DFT results

[TASK] an O vacancy with added N near the interface of amorphous Al2O3 on bixbyite In2O3(001), 2.4 Å into the bixbyite In2O3 from interface 1 (remark: one site in one model; a metastable level in HSE06; the same calculation in HSE06 missed its lab check): (+3/+2) charge-transition level measured from the valence-band top of bixbyite In₂O₃ = 1.09 eV, (+2/+1) charge-transition level measured from the valence-band top of bixbyite In₂O₃ = 0.92 eV, (+1/0) charge-transition level measured from the valence-band top of bixbyite In₂O₃ = 0.25 eV